Computed values

With HISS, we obtain for substitutional Al on the In site near the amorphous Al2O3/bixbyite In2O3(001) interface (6.6 Å past interface 1 into the bixbyite In2O3) (remark: one site in one model; a metastable level in HSE06; the same calculation in HSE06 missed its lab check) a position of the +2/+1 defect level above the bixbyite In2O3 valence band maximum of 2.02 eV and a position of the +1/0 defect level above the bixbyite In2O3 valence band maximum of 0.98 eV.